{"formula": "Al2VTi4C3", "sg": "R3m", "xc": "r2SCAN+D3(BJ)", "mean density of states in a window of roughly ±0.4 eV centred on EF [states/eV per atom]": 0.389}
{"formula": "Cu2AgO4", "sg": "C2/c", "xc": "r2SCAN+D4", "mean density of states in a window of roughly ±0.4 eV centred on EF [states/eV per atom]": 0.379}
{"formula": "Sn2S3Te", "sg": "P1", "xc": "HISS", "mean density of states in a window of roughly ±0.4 eV centred on EF [states/eV per atom]": 0.084}
{"formula": "BaAu12", "sg": "C2/m", "case": "neutral Au vacancy (site 2 of 6), 26-atom cell", "xc": "DFT (r2SCAN)", "mean density of states in a window of roughly ±0.4 eV centred on EF [states/eV per atom]": 0.253}
{"formula": "Ti3Ir2Pd", "sg": "P4/mmm", "case": "neutral Ir vacancy, 24-atom cell", "xc": "SOGGA11", "mean density of states in a window of roughly ±0.4 eV centred on EF [states/eV per atom]": 1.057}
{"formula": "Pt2Te3", "sg": "R-3m", "case": "S substituting for Te (site 1 of 3), 16.7% S", "xc": "DFT (r2SCAN)", "mean density of states in a window of roughly ±0.4 eV centred on EF [states/eV per atom]": 0.311}
{"formula": "PdTi6Sb", "sg": "Pm-3", "case": "nickel-for-palladium substitution (Ni_Pd), 1 in 4", "xc": "DFT (r2SCAN)", "mean density of states in a window of roughly ±0.4 eV centred on EF [states/eV per atom]": 1.058}
{"formula": "TiCr2", "sg": "Fd-3m", "case": "Ta substituting for Ti, 1 in 8", "xc": "r2SCAN-L", "mean density of states in a window of roughly ±0.4 eV centred on EF [states/eV per atom]": 0.652}
{"formula": "AlRu2Sc8", "sg": "Cm", "case": "tungsten-for-scandium substitution (W_Sc) (5-fold site), 1 in 24", "xc": "r2SCAN+D3(BJ)", "remark": "doubtful: the average over energy may be far from the value at the Fermi level itself, and can even change the other way", "mean density of states in a window of roughly ±0.4 eV centred on EF [states/eV per atom]": 0.740}
{"formula": "RhCo3Y2B4C2", "sg": "C222", "xc": "DFT (PBEsol)", "mean density of states in a window of roughly ±0.4 eV centred on EF [states/eV per atom]": 0.692, "mixing enthalpy with respect to I4/mmm YRh2B2C and I4/mmm YCo2B2C [meV atom⁻¹]": 5.176}
{"formula": "Mo2IrRh5", "sg": "Amm2", "case": "neutral Rh-on-Ir antisite, 32-atom cell", "xc": "r2SCAN+SOC", "mean density of states in a window of roughly ±0.4 eV centred on EF [states/eV per atom]": 0.767}
{"formula": "TiZr3Hf4", "sg": "Pmn21", "case": "yttrium-for-zirconium substitution (Y_Zr) (site 1 of 2), 1 in 12", "xc": "HSE12", "mean density of states in a window of roughly ±0.4 eV centred on EF [states/eV per atom]": 0.540}
{"formula": "SnIn2AgAu2", "sg": "P-4m2", "xc": "HISS", "mean density of states in a window of roughly ±0.4 eV centred on EF [states/eV per atom]": 0.306}
{"formula": "Fe4ULiP4", "sg": "Cmmm", "case": "sulfur-for-phosphorus substitution (S_P) (site 1 of 2), 25% S", "xc": "HISS", "mean density of states in a window of roughly ±0.4 eV centred on EF [states/eV per atom]": 0.262}
{"formula": "Fe2SrP4", "sg": "I4/mmm", "xc": "SG4", "mean density of states in a window of roughly ±0.4 eV centred on EF [states/eV per atom]": 0.571}
{"formula": "BiNi2Y5", "sg": "Fmmm", "case": "neutral nickel antisite on the yttrium site (Ni_Y) (14-fold site), 32-atom cell", "xc": "vdW-DF2", "mean density of states in a window of roughly ±0.4 eV centred on EF [states/eV per atom]": 1.000}
{"formula": "AgO", "sg": "P42/mmc", "xc": "N12", "mean density of states in a window of roughly ±0.4 eV centred on EF [states/eV per atom]": 0.512}
{"formula": "BaSc2Pt2", "sg": "I4/mmm", "case": "neutral Sc-on-Pt antisite, 25-atom cell", "xc": "r2SCAN+SOC", "mean density of states in a window of roughly ±0.4 eV centred on EF [states/eV per atom]": 0.856}
{"formula": "Ni2Ge", "sg": "P63/mmc", "case": "Be substituting for Ni (14-fold site), 1 in 24", "xc": "DFT (PBEsol)", "mean density of states in a window of roughly ±0.4 eV centred on EF [states/eV per atom]": 0.536}
{"formula": "NiCo3TaZr", "sg": "R3m", "xc": "DFT (LDA)", "remark": "doubtful: the average over energy may be far from the value at the Fermi level itself, and can even change the other way", "mean density of states in a window of roughly ±0.4 eV centred on EF [states/eV per atom]": 1.288}
{"formula": "Ga2MoTi2", "sg": "P4/mbm", "xc": "HSEsol", "mean density of states in a window of roughly ±0.4 eV centred on EF [states/eV per atom]": 0.466}
{"formula": "Ni7Fe", "sg": "P4/mmm", "case": "neutral nickel vacancy defect (Vac_Ni) (site 3 of 3), 32-atom cell", "xc": "DFT (r2SCAN)", "mean density of states in a window of roughly ±0.4 eV centred on EF [states/eV per atom]": 0.883, "spin polarisation near the Fermi level [%]": -67.74, "net magnetic moment of the simulation cell (spin only) [Bohr magnetons]": 31.19, "largest local magnetic moment (spin contribution) [Bohr magnetons]": 3.193}
{"formula": "Nb5Si3", "sg": "I4/mcm", "xc": "r2SCAN+SOC", "mean density of states in a window of roughly ±0.4 eV centred on EF [states/eV per atom]": 0.384}
{"formula": "InAgSeTe", "sg": "R3m", "case": "arsenic-for-tellurium substitution (As_Te), 1 in 7", "xc": "r2SCAN+SOC", "mean density of states in a window of roughly ±0.4 eV centred on EF [states/eV per atom]": 0.245}
{"formula": "Rh4WV", "sg": "P2/m", "xc": "SOGGA11", "mean density of states in a window of roughly ±0.4 eV centred on EF [states/eV per atom]": 0.931}
{"formula": "Pt2Sn4Ta2PSe15", "sg": "P3m1", "case": "far pair", "xc": "HISS", "mean density of states in a window of roughly ±0.4 eV centred on EF [states/eV per atom]": 0.209}
{"formula": "RhRuBa2Ge2", "sg": "P-4m2", "xc": "HSEsol", "mean density of states in a window of roughly ±0.4 eV centred on EF [states/eV per atom]": 0.475}
{"formula": "Al3AgLa3Ge2", "sg": "P31m", "case": "neutral silver antisite on the aluminum site (Ag_Al), 27-atom cell", "xc": "DFT (PBEsol)", "mean density of states in a window of roughly ±0.4 eV centred on EF [states/eV per atom]": 0.473}
{"formula": "GaPt3Ba2", "sg": "Pmm2", "case": "neutral barium vacancy defect (Vac_Ba) (next to 4 Ga and 8 Pt), 24-atom cell", "xc": "hybrid DFT (HSE06)", "mean density of states in a window of roughly ±0.4 eV centred on EF [states/eV per atom]": 0.404}
{"formula": "MoW6Ta5", "sg": "Immm", "xc": "optPBE-vdW", "mean density of states in a window of roughly ±0.4 eV centred on EF [states/eV per atom]": 0.601}
{"formula": "Fe5GaGe2", "sg": "I4/mmm", "xc": "GAM", "mean density of states in a window of roughly ±0.4 eV centred on EF [states/eV per atom]": 0.939, "spin polarisation near the Fermi level [%]": -56.57, "largest local magnetic moment (spin contribution) [Bohr magnetons]": 2.739}
{"formula": "Cu2HgSnSe2Te2", "sg": "C2", "case": "In substituting for Sn, 25% In", "xc": "DFT (r2SCAN)", "mean density of states in a window of roughly ±0.4 eV centred on EF [states/eV per atom]": 0.293}